Formula; Symmetry; System; Functional; low-frequency dielectric constant used as input to AMSET; Effective polar optical phonon energy ħω_po [meV]
orthorhombic InS; Pnnm; temperature: 300, carriers: holes, doping: 19; phonons at Γ and the response to a field (r2SCAN+rVV10); 15.4; 33
Cd2SnO4; Pbam; -; phonons at Γ and the response to a field (r2SCAN); 13.4; 57
SrCaSn; #62; temperature: 300, bands: hse06, carriers: electrons, doping: 19; phonons at Γ and the response to a field (r2SCAN); 23.0; 17
Mg2HgTe3; #9; -; phonons at Γ and the response to a field (r2SCAN+rVV10); 10.6; 16